Simulation summary

cubic scandia in #206, Sc-site Al next to an O-site vacancy (AlSc–VO), charge 0, on the Sc site with 6 O at 2.12 Å, atom: Al with 5 O at 1.90 to 1.97 Å, part of the defect
functional: r2SCAN ΔSCF
remark: such values missed their lab check, which had only other elements
Al 2p XPS chemical shift vs. Al on the Sc site (q = 0): -0.49 eV
initial-state contribution to the Al 2p core-level shift relative to substitutional Al on the Sc site in charge state 0: -0.02 eV
final-state relaxation contribution to the Al 2p BE shift (reference: Al on the Sc sublattice at charge 0): -0.47 eV

the reaction BF3* → BF2* + F* on Rh(100)
functional: rev-vdW-DF2
F-B bond length in the transition state (breaking bond): 2.07 angstrom
magnitude of the imaginary vibrational wavenumber at the saddle point, slab kept rigid: 221 cm-1
net QTAIM charge on the adsorbate in the transition state: -0.53 e
E_ZPE(TS) − E_ZPE(IS): -0.07 eV